First-principles data

We ran LAK ΔSCF on r²SCAN geometries on a Ga atom (neighbours O at 1.81, 1.83, 1.83 and 1.84 Å; nearest metal Ga at 3.10 Å; 2.43 Å from the defect) at interstitial H (charge +1; as a hydroxyl; nearest metals Ga at 2.4 Å, Ga at 2.5 Å, In at 2.6 Å, In at 2.6 Å and In at 2.7 Å) in amorphous In-Ga oxide (In:Ga = 1:1) (remark: not checked against measurements; a learned potential made the glass; without the cell's charged background, about 0.2 eV higher per unit of positive charge) and found that its Ga 2p binding energy relative to the average for gallium in the defect-free film is 0.19 eV.
We ran PBEsol ΔSCF on r²SCAN geometries on a Hf atom (bonded to 5 O at 2.05 to 2.22 Å; 2.1 Å from the defect's centre; 2.8 Å into the monoclinic HfO2(001) from the electrode's outer plane) at an O vacancy (4.5 Å into the monoclinic HfO2(001) from the electrode's outer plane) in a stack of m-phase HfO$_{2}$(001) film between TiN(111) contacts (remark: atoms' shifts narrowly missed their lab check; one small model of the interface; a final state screened by an electron from the metal, up to 1 eV under the poorly screened one; the oxide's binding energies are probably too high) and found that its Hf 4f core-level shift relative to the free HfF$_{4}$ molecule (solid BE from E$_{F}$, molecular BE from E$_{vac}$) is -8.99 eV.
When the gas-phase abstraction Cu(P(CH3)3)Cp + CH3 → Cu(P(CH2)(CH3)2)Cp + CH4 is calculated with r²SCAN-D4//ωB97X-D3(BJ) (remark: the same calculation in ωB97M-V missed its lab check on transition metals' reaction enthalpies), the Δ$_{r}$H(298 K) is -24.3 kJ/mol.
When the reaction Si2H6* + Cl* → SiH3SiH2* + HCl* on Co/Si-terminated CoSi(100) precovered with 8.5 Cl per nm² (1.17 nm² cell) is calculated with harmonic transition-state theory on optB88-vdW//rev-vdW-DF2 (remark: the same calculation in rev-vdW-DF2 missed its lab check on clean surfaces' barriers; the surface itself rearranges; it may split as it lands; the layer rearranges into a higher form than its reference, and a lower one may exist), the log10 of the forward reaction rate per site in s⁻¹ at unit coverages and 200 °C is -9.8, the log10 of the forward reaction rate per site in s⁻¹ at unit coverages and 300 °C is -6.2 and the log10 of the forward reaction rate per site in s⁻¹ at unit coverages and 400 °C is -3.7.
When the aqueous conversion of [Ni(HO2)(H2O)5]²⁺ (octahedral, quartet, ligand bound by 1 O, protonated at O) to [Ni(HO2)(H2O)5]²⁺ (octahedral, doublet, ligand bound by 1 O, protonated at O) (ligand, in any protonation state: peroxide) is calculated with PBE0-D3(BJ)/SMD//B3LYP-D4 with no outer waters (remark: not checked against measurements; a ligand is largely a radical, so the oxidation state is only formal), the standard Gibbs energy change (ΔG°, 25 °C) is 8.2 kJ/mol.
We ran LAK on r²SCAN geometries on Ge-doped BP (F-43m, 6.7×10²⁰ cm⁻³, 1.56% of P sites substituted) (neutral dopants in a periodic supercell, undoped r2SCAN lattice parameters, without SOC) (remark: the same calculation in HSE06 missed its lab check) and found that its optical effective mass of holes m*$_{opt}$ is 0.429 m0 and its ω$_{p}$ (unscreened) is 1.47 eV.
When an O atom (neighbours Ga at 1.91 Å (which has 5 O), Zn at 2.01 Å (5 O), Zn at 2.06 Å (4 O), Zn at 2.07 Å (4 O); 2.72 Å from the defect) at an O vacancy (charge 0; the missing O was bonded to 2 Ga and 1 Zn; nearest metals Ga at 1.5 Å, Ga at 1.6 Å, Zn at 2.3 Å, Zn at 3.3 Å and Ga at 3.6 Å) in gallium zinc oxide (amorphous, 1 Ga per 1 Zn) (1 eV broadening applied, energy calibrant: measured ZnO peak) is calculated with r²SCAN with half a core hole (remark: not checked against measurements; a learned potential made the glass), the absolute height of the 1st of 3 peaks in the oxygen K-edge absorption spectrum is 1.28 Mb, the X-ray absorption cross-section σ at the 2nd of 3 O K-edge peaks is 0.72 Mb and the oxygen K-edge X-ray absorption cross section at peak 3 of 3 is 0.86 Mb.
When an O atom (bonded to 2 In, 1 Ga and 1 Zn at 1.97 to 2.21 Å) in amorphous In-Ga-Zn-O (In:Ga:Zn = 2:3:1) (undefected host, quenched structure no. 3) is calculated with LAK on r²SCAN geometries (remark: such values missed their lab check; a learned potential made the glass; the sign means little, as η is near 1), the C_Q(¹⁷O) is -1.77 MHz.
We ran HSE06 on r²SCAN geometries on substitutional Sb on the As site at the Ga core of the Lomer edge dislocation in cubic GaAs (space group F$\bar{4}$3m) (Burgers vector 1/2⟨110⟩, line along ⟨110⟩, glide plane (001), core structure: 5/7 ring, one defect per 16.0 Å of line) (remark: the same calculation in r2SCAN missed its lab check in Si; the crystal between the cell's cores is strongly sheared) and found that its defect–dislocation binding energy at E$_{F}$ = E$_{V}$ + 0.28 eV, positive for attraction is 0.75 eV and its defect–dislocation binding energy at E$_{F}$ = E$_{V}$ + 0.69 eV, positive for attraction is 0.75 eV.
When a Si atom (in C4H13N2Si; bonded to H and 2 N, and to O of the surface) of the adsorbed product of the step SiH(NMe2)3 → SiH(NMe2)2* + NMe2* on bare monoclinic HfO2(-111) (coverage 0.76 per nm²) is calculated with PBEsol ΔSCF on r²SCAN+rVV10 geometries (remark: not checked against measurements; the product may have lower forms), the Si 2p3/2 core-level shift with respect to Si with H and 3 N neighbors in free SiH(NMe2)3 is 1.31 eV.
When an O atom (bonded to 1 Ga and 3 Zn; 3.45 Å from the defect) at interstitial H (charge +1; as a hydroxyl; nearest metals Zn at 2.2 Å, Ga at 2.5 Å, Zn at 2.5 Å, Zn at 2.9 Å and Ga at 3.0 Å) in gallium zinc oxide (amorphous, 1 Ga per 2 Zn) is calculated with HSE06 on r²SCAN geometries (remark: such values missed their lab check; a learned potential made the glass), the C_Q(¹⁷O) is -2.75 MHz.
We ran hybrid DFT (HSE06) on the Zr$_\text{Al}$–C$_\text{Al}$ complex in α-Al$_{2}$O$_{3}$ (space group R$\bar{3}$c) (charge -1, spin 1/2, about C1 symmetry, nucleus: O with 3 Al at 1.76 to 1.84 Å, 2.49 Å from the atom with the most spin) (remark: this charge is never the stable one) and found that its integrated p spin density inside the atomic PAW sphere is 0.033 electrons.
We ran r²SCAN+rVV10 on the reaction CH(CH3)2* → H* + C3H6(g) (β-hydride elimination; the group's β H atom goes to a surface Ge atom that is two bonds from its site) at the two atoms of one dimer (Ge-CH(CH3)2 and Ge-H) on clean Ge(001)-(2×1) apart from the reaction site (surface supercell of 2.56 nm²) and found that its ZPE correction to the barrier is -0.19 eV and its zero-point vibrational energy (ZPVE) correction to the reaction energy for forming the separated products is -0.18 eV.
We ran r²SCAN + T-matrix on a Zn$_\text{Sn}$ center in tetragonal rutile SnO$_{2}$ (in the q = -2 charge state) (remark: not checked against measurements; the defect's scattering is probably a little low; a charged defect's resonance can depend on the cell's size; the change in the bonds probably reaches beyond the atoms calculated) and found that its first (lowest) phonon-scattering resonance frequency, from phase shifts, whether sharp or broad is 4.8 THz.
When the 13 O atoms (those within 4 Å of the defect) at an O vacancy holding one H (charge -1; as H on metal; the missing O was bonded to 3 In; nearest metals In at 1.8 Å, In at 2.2 Å, In at 2.2 Å, In at 2.9 Å and In at 3.6 Å) in amorphous In-Ga-Zn-O (In:Ga:Zn = 10:1:1) is calculated with DFT (r2SCAN) (remark: not checked against measurements; a learned potential made the glass; it may ionize in a larger cell; metals trap two of the electrons, and in HSE06 such forms are almost never as stable as charge +1; without the cell's charged background, about 0.2 eV higher per unit of positive charge), the average initial-state O 1s core-level binding energy shift relative to the same atoms in the defect-free structure is -0.16 eV.
We ran harmonic transition-state theory on r²SCAN+rVV10//rev-vdW-DF2 on the elementary step Ir(cod)(ads) → Ir(ads) + cod(ads) on Ir(100) (cod: 1,5-cyclooctadiene) (remark: the same calculation in rev-vdW-DF2 missed its lab check on barriers; a much lower path may exist; no saddle was found on the path) and found that its base-10 logarithm of the forward reaction rate constant in s⁻¹ at 200 °C is -1.9, its base-10 logarithm of the forward reaction rate constant in s⁻¹ at 300 °C is 0.8, its base-10 logarithm of the forward reaction rate constant in s⁻¹ at 400 °C is 2.7 and its log10 k$_{b}$ (s⁻¹ per site, unit coverages) at 300 °C is 4.7.
We ran DFT (r2SCAN) on polar orthorhombic (Pca21) Hf0.5Zr0.5O2 with Sr on 3.12% of the cation sites and compensating vacancies on 1.56% of the O sites ((001) film at -2% biaxial strain, one quasi-random Zr16Hf15SrO63 cell, uniform polarization reversal with oxygen crossing the cation planes, through Pbcm) (remark: the same calculation in r2SCAN+rVV10 missed its lab check; real films switch at far lower fields) and found that its E$_{c}$,int from the path's maximum slope, forward direction is 18.8 MV/cm and its intrinsic coercive field for backward switching, from the steepest slope of the energy path is 20.1 MV/cm.
We ran optB86b-vdW on r²SCAN geometries on an Al$_\text{Mo}$ center in cubic Mo$_{3}$Si (space group Pm$\bar{3}$n) (remark: not checked against measurements) and found that its dissolution energy of Al with elemental bulk Al and Mo as reference states is 0.95 eV.
We ran rev-vdW-DF2 on the reaction MoCp2Cl2* → Mo(cyclo[CCHCHCHCH])CpCl2* + H* on Mo(110) precovered with 11.4 H per nm² (1.75 nm² cell) (remark: this method missed its lab check on clean surfaces' barriers; an adsorbed state may be short-lived) and found that its activation barrier relative to the adsorbed reactant is 1.01 eV.
When the Mg$_\text{Ga}$–Fe$_\text{Ga}$ complex in monoclinic Ga$_{2}$O$_{3}$ (charge 0, spin 2, on the Ga site with 6 O at a mean 2.00 Å and the Ga site with 6 O at a mean 2.00 Å, about C1 symmetry, nucleus: Fe with 6 O at 1.79 to 2.10 Å, part of the defect and with the most spin) is calculated with DD-PBE0 on HSE06 geometries (remark: transition-metal guests' couplings missed their lab check; the orbital term is left out, and may be large), the ⁵⁷Fe Fermi contact coupling is -17.4 MHz and the ⁵⁷Fe dipolar hyperfine parameter A$_{dip}$ (A∥ = A$_{iso}$ + 2A_dip) is 3.20 MHz.
We ran BEEF-vdW on rev-vdW-DF2 geometries on an ordered monolayer of the aminosilane C12H29NSi (O-H* + R-SiMe2(NMe2) → O-SiMe2R* + HNMe2, R = octyl) on Si(111), with one OH on each top Si atom (3.13 molecules/nm², 2 per cell) (remark: not checked against measurements; includes a rearrangement of the surface) and found that its ΔE$_{rxn}$ per molecule (vs uncoated surface + gas, negative if favourable) is -0.60 eV.
We ran ωB97X-D3(BJ) on the transition state of the gas-phase reaction Hf(CH3)2Cp2 + cyclo[OSiH2OSiH2OSiH2OSiH2] → Hf(OSiH2OSiH2OSiH2OSiH2(cyclo[CHCHCHCHCH]))(CH3)2Cp (singlet path; second reactant: a molecular model of a siloxane ring of four Si; surface modeled: silica) (remark: another of the model's groups binds in the highest saddle, which may lie too low) and found that its unsigned imaginary frequency ν$_{i}$ is 52 cm^-1, its length of the additional Hf-Si bond between the two reactants is 2.95 Å, its Hf-Si MBO (additional reactant–reactant bond) is 0.21, its length of the additional Hf-H bond between the two reactants is 2.29 Å, its Hf-H MBO (additional reactant–reactant bond) is 0.15 and its length of the additional C-Si bond between the two reactants is 2.56 Å.
We ran TASK on r²SCAN geometries on Si3Ge (P-4m2) with Mg on 2.08% of the Si sites (7.5×10²⁰ cm⁻³) (ordered alloy, periodic array of neutral dopants, site beside 2 Si and 2 Ge, at the undoped r2SCAN lattice, site symmetry mm2, no spin-orbit coupling) (remark: not checked against measurements; its carriers are neither clearly free nor bound) and found that its energy of the conduction valley at 0.33 along Γ→Z above the CBM, undoped host is 0.254 eV and its shift on doping of the conduction valley located 0.33 of the way from Γ to Z relative to the conduction band minimum is 0.016 eV.
When a H$_\text{Te}$ center in ZnTe (q = +1, H relaxed off-site to a vacancy–interstitial-like geometry, no electron–phonon scattering, defect density 1e20 cm⁻³, T = 300 K, relaxation time approximation) is calculated with PBEsol (partly with r²SCAN force constants) + T-matrix and Boltzmann transport (remark: the same calculation in r2SCAN missed its lab check on dopants that give free carriers; the defect's scattering is probably a little low), the phonon frequency at 50% thermal conductivity accumulation is 0.77 THz and the phonon MFP at 50% thermal conductivity accumulation is 220 nm.
When Sb on W's site in amorphous Ta40W35Si25 (mean over sites) is calculated with DFT (r2SCAN) (remark: a learned potential made the glass), the Bader charge on the Sb atom is -0.56 e, the atoms-in-molecules (AIM) volume of Sb is 20.2 Å³, the magnetic moment of Sb is 0 Bohr magnetons and the distance between Sb and the closest atom is 2.60 Å.
We ran HSE06 on r²SCAN+rVV10 geometries on rock salt AlN with Be on 4.17% of the cation sites and Sn on 4.17% of the cation sites (stress-free, one quasi-random Al44Be2Sn2N48 cell) (remark: this method missed its lab check) and found that its calculated energy gap (counting any defect levels) is 5.06 eV.
We ran DFT (r2SCAN) on an O atom (bonded to 1 In and 2 Zn; to 1 In and 3 Zn without the defect; 2.67 Å from the defect) at an O vacancy holding one H (charge +1; as H on metal; the missing O was bonded to 1 In and 3 Zn; nearest metals Zn at 1.8 Å, Zn at 1.8 Å, Zn at 2.0 Å, In at 2.4 Å and Ga at 3.6 Å) in amorphous In-Ga-Zn-O (In:Ga:Zn = 1:1:4) (remark: such values missed their lab check; a learned potential made the glass) and found that its C_Q(¹⁷O) is -5.15 MHz and its asymmetry parameter η of the electric field gradient tensor is 0.67.
When an In atom (bonded to 6 O; 3.99 Å from the defect) at an O vacancy (charge +2; the missing O was bonded to 4 In; nearest metals In at 2.3 Å, In at 2.3 Å, In at 2.5 Å, In at 2.7 Å and Ga at 3.8 Å) in indium gallium oxide (amorphous, 2 In per 1 Ga) is calculated with LAK on r²SCAN geometries (remark: such values missed their lab check, which had only other elements; a learned potential made the glass), the C_Q (e²qQ/h) of ¹¹⁵In is -74 MHz.
When an In atom (in CH3In; bonded to C, and to 2 N of the surface) of reacted InMe3 (split into CH3In (on N) and 2 × CH3 (on Si)) on bare β-Si3N4(10-10) (coverage 0.76 per nm²) is calculated with HSE06 ΔSCF on r²SCAN+rVV10 geometries (remark: its lab check passed, but had no case like this; its calibration, in a metal, may not carry over; other products may be lower), the In 3d5/2 core ionization energy (relative to the vacuum level of the surface with no adsorbate, calibrated using one experimental peak) is 451.52 eV.
When AlAs (F-43m) with Zn on 6.25% of the Al sites (1.4×10²¹ cm⁻³) (periodic array of neutral dopants, at the undoped r2SCAN lattice, no spin-orbit coupling) is calculated with LAK on r²SCAN geometries (remark: not checked against measurements), the free holes per dopant is 1.
When Mg hopping along the coincidence-site interface of Cu(111) with Si-terminated cubic 3C-SiC(111) (surface cell ratio 13:9, misorientation 13.9°, ε1 = -1.4% and ε2 = -1.4% in SiC) is calculated with DFT (r2SCAN) (remark: this method missed its lab check; an idealized interface), the energy penalty for substitutional occupancy by Mg relative to its most stable state there is 0.00 eV and the relative energy of the substitutional Mg–vacancy pair on Cu sites, referenced to the most stable Mg state there is 0.78 eV.
We ran LAK on r²SCAN geometries on a Ga atom (bonded to 5 O; to 4 O without the defect; 3.85 Å from the defect) at an O vacancy (charge +2; the missing O was bonded to 2 In and 2 Ga; nearest metals Ga at 1.7 Å, Ga at 2.2 Å, In at 2.5 Å, In at 2.9 Å and Ga at 3.1 Å) in indium gallium oxide (amorphous, 1 In per 5 Ga) (remark: such values missed their lab check; a learned potential made the glass; includes a lasting rearrangement of the glass; the sign means little, as η is near 1) and found that its ⁷¹Ga C_Q is 24.5 MHz.